* TaMo₃S₈ (P6̄m2): GFN1-xTB (tight binding) min. optical phonon freq. at Γ (imag. as negative) 12.82 cm-1
* zincite (ZnO): vdW-DF-C09 min. optical phonon freq. at Γ (imag. as negative) 52.20 cm-1